Task: estimate the rev-vdW-DF2 result for SiFI(ads) → SiF(ads) + I(ads) on Si-terminated TaSi₂(10-12) (remark: not checked against measurements; the surface itself rearranges).
Answer: reaction energy for separately adsorbed reactants and products -0.89 eV

Q: What does scalar-relativistic LDA give for the isolated neutral Mg–Kr diatomic system (lowest state found, classical two-body scattering using the repulsive portion of V(R), COM collision energy) (remark: not checked against measurements)?
A: The diffusion cross section at 100 eV is 3.56 Å², the diffusion cross section at 300 eV is 1.94 Å², the diffusion cross section at 1000 eV is 0.952 Å² and the diffusion cross section at 3000 eV is 0.431 Å².